interface model 3 of SiO2 on Si(001), Si dangling bond (backed by three Si, a centre of the Pb family) near the interface, 0.9 Å into the Si from interface 1, total charge 0, reaction: Si-H + H′2 → Si-H′ + HH′
functional: r2SCAN meta-GGA
remark: one path at one site in one model; the same calculation in HSE06 missed its lab check
forward reaction barrier: 2.57 eV
reverse barrier: 2.44 eV
reaction energy (negative = exothermic): 0.13 eV